orthorhombic HgCu₂SiTe₂Se₂ (Fmm2, no. 42) by the study of doping limits (r²SCAN+rVV10, against HSE06's band edges) => n-type doping limit below the conduction-band bottom 0.18 eV, p-type doping limit above the valence-band top -0.08 eV, lower doping limit -0.08 eV